First-principles data

RbCaBr2F [P4/mmm] was studied in r2SCAN + spin-orbit coupling, where its valence spin splitting equals 0.00 meV, its valence spin splitting coefficient α equals 0.00 eV Å, its conduction spin splitting equals 0.00 meV and its conduction spin splitting coefficient α equals 0.00 eV Å.